crystal; system; functional; remark; result
Bi transport along the Σ11 (113)/[1-10] symmetric tilt grain boundary in face-centred cubic Ir; -; r2SCAN meta-GGA; this method missed its lab check; "energy of substitutional Bi relative to the lowest-energy Bi configuration there 0.23 eV; energy of substitutional Bi paired with an Ir-site vacancy, relative to the lowest-energy Bi state there 0.00 eV"
gaseous InF3(SMe2); name: (dimethyl sulfide)trifluoroindium; G0W0@ωB97X-D3(BJ)//ωB97X-D3(BJ); not checked against measurements; "negative of the energy of occupied level 8 relative to vacuum, counted from the highest, degenerate levels grouped 15.5 eV; negative of the energy of occupied level 9 relative to vacuum, counted from the highest, degenerate levels grouped 15.8 eV; negative of the energy of occupied level 10 relative to vacuum, counted from the highest, degenerate levels grouped 16.2 eV; negative of the energy of occupied level 11 relative to vacuum, counted from the highest, degenerate levels grouped 16.9 eV; negative of the energy of occupied level 12 relative to vacuum, counted from the highest, degenerate levels grouped 21.3 eV; negative of the energy of occupied level 13 relative to vacuum, counted from the highest, degenerate levels grouped 24.3 eV"
a-In–Ga–Zn–O with cation ratio In:Ga:Zn = 3:2:1; O atom (bonded to 1 In, 2 Ga and 1 Zn at 1.93 to 2.16 Å), defect-free, quenched sample 8; LAK on r2SCAN geometries; "such values missed their lab check; a learned potential made the glass"; oxygen-17 quadrupolar coupling C_Q 1.00 MHz
In-Ga-O in the amorphous phase (In:Ga at. ratio 3:1); O atom (bonded to 3 In and 1 Ga at 1.84 to 2.52 Å), defect-free, quenched sample 5; r2SCAN with semicore states; "such values missed their lab check; a learned potential made the glass; the sign means little, as η is near 1"; oxygen-17 quadrupolar coupling C_Q -3.48 MHz